Simulation summary

## Si(100) (bare, buckled dimers, p(2×2)) vs. SiO2 (amorphous, 4.1 OH nm⁻²), initial uptake of Ge2H6 with no inhibitor, precursor at 10 Pa
transition-state theory on rev-vdW-DF2//r²SCAN+rVV10 (no better than guessing on published processes) results
remark: this method missed its lab check on sticking probabilities; first steps on ideal surfaces, not a film's selectivity; one patch of a glass that a learned potential made; the slab has a lower form; this approach missed its lab check on selectivity
log10 of the uptake rate on bare Si over that on SiO2 (400 °C): 12.5
log10 of the uptake rate on bare Si over that on SiO2 (500 °C): 10.4